First-principles data

With HISS, we obtain for near-interfacial V_O defect containing 2 added H atoms, a-ZrO₂ on a-SiO₂ (1.2 Å from interface 1 on the amorphous ZrO₂ side) (remark: one site in one model; the same calculation in HSE06 missed its lab check) a transition level above valence band of amorphous ZrO2 (+2/0) of 4.02 eV.
With TASK, we obtain for oxygen-vacancy–sulfur complex near the interface of an amorphous ZrO₂ film on amorphous Al₂O₃ (0.1 Å from interface 1 on the amorphous Al₂O₃ side) (remark: one site in one model; one charge is only metastable; includes a wider rearrangement of the stack; an unsure charge correction; the same calculation in HSE06 missed its lab check) a transition level above valence band of amorphous ZrO2 (+3/+2) of -0.26 eV.